Calculated properties

CrAs2 in #12, +1.5% uniaxial strain along [001] / r2SCAN / lattice constant a 8.863 angstrom / b 3.186 angstrom / cell length c 7.509 angstrom / density ρ 7.336 g/cc / avg. NN distance r_NN 2.459 angstrom / minimum first-shell distance around Cr 2.448 angstrom
Mg3ZrIr4 in #123 / r2SCAN / density of states within about 0.2 eV of the Fermi energy 0.329 states/eV per atom
Hf2TiS6 in P-3m1, +2% biaxial strain in the (0001) plane / LDA (remark: without LO-TO splitting) / highest phonon wavenumber at q = 0 (without LO–TO splitting) 333 cm-1
TaZn in P4/mmm / LDA (VWN) / theoretical bandgap 0.0 eV
ScTiS in #129 / r2SCAN / theoretical bandgap 0.0 eV
Ni2GaSi in P4/mmm / r2SCAN / V/N 11 A^3/atom
PbAl2HfSe6 in R-3 / r2SCAN / density ρ 5.679 g/cc / avg. NN distance r_NN 2.618 angstrom / lattice constant a 6.506 angstrom / cell length c 21.86 angstrom / mean bond length at the Al site for 3-fold coordination 2.558 angstrom
TiMoS2Se2 in #187 / LDA / E_f -1.0 eV atom⁻¹
Ga5B3Sb8 in #160 / PBEsol / elastic stiffness c33 145.0 GPa / elastic stiffness c44 35.76 GPa / Hill-averaged Poisson ratio 0.246 / Vickers hardness (empirical model) 5.883 GPa / polycrystalline longitudinal sound velocity 4.475 km s⁻¹ / transverse elastic wave velocity in the polycrystal 2.597 km s⁻¹
Ti3Ir2NiZnAl2 in #38 / r2SCAN / V/N 15 A^3/atom
BeCuSn2As4 in #121 / MACE-MPA-0 (machine-learned potential) (remark: without LO-TO splitting) / highest phonon wavenumber at q = 0 (without LO–TO splitting) 467 cm-1
Cs3RbAu2AsP in #6, on the lattice of Cs3KAu2AsP / r2SCAN (remark: without LO-TO splitting) / highest phonon wavenumber at q = 0 (without LO–TO splitting) 292 cm-1
AlVO4 in #216, -2% biaxial strain in the (001) plane / PBEsol / E_strained − E_unstrained 3.930 meV atom⁻¹ / mean in-plane stress σ_∥ (positive = tensile) -1.431 GPa
ZrAuZn in #107 / r2SCAN / elastic stiffness c13 118.5 GPa / elastic stiffness c33 154.7 GPa / elastic stiffness c44 68.77 GPa / intraband plasma frequency ω_p (isotropic average) 5.220 eV / intraband plasma energy for polarisation parallel to the basal plane 5.280 eV / Drude plasma energy ħω_p along the c axis 5.096 eV
Fe2Pt2Al in C2/m / PBEsol / net magnetic moment μ 1.1 Bohr magnetons per atom
Sc3In3GaN7 in #160, +1% biaxial strain in the (0001) plane / PBEsol / E_strained − E_unstrained 3.155 meV atom⁻¹ / mean in-plane stress σ_∥ (positive = tensile) 4.324 GPa
TiRhCu in #107 / HSE06 / theoretical bandgap 0.0 eV
La4Pd2Zn2BC in I4/mmm, +2.4% uniaxial strain along [100], other dimensions held / optB88-vdW / density of states within about 0.2 eV of the Fermi energy 0.690 states/eV per atom
CTi2 in #164 / PBEsol (remark: without LO-TO splitting) / highest phonon wavenumber at q = 0 (without LO–TO splitting) 639 cm-1
InGa2N2As in Imm2, -1.5% biaxial strain in the (001) plane / PBEsol (remark: without LO-TO splitting) / highest phonon wavenumber at q = 0 (without LO–TO splitting) 544 cm-1
W2Mo2SSe7 in #156 / HSE06 / theoretical E_g (direct) 1.056 eV
MoN in #194 / HSE06 / lowest optical phonon frequency at Γ (imaginary shown as negative) 122.5 cm-1
BaPtInSn2 in Imm2, +0.8% biaxial strain in the (001) plane / r2SCAN / lowest optical phonon frequency at Γ (imaginary shown as negative) 48.17 cm-1
LiInP in #164 / HSE12 / theoretical bandgap 1.2 eV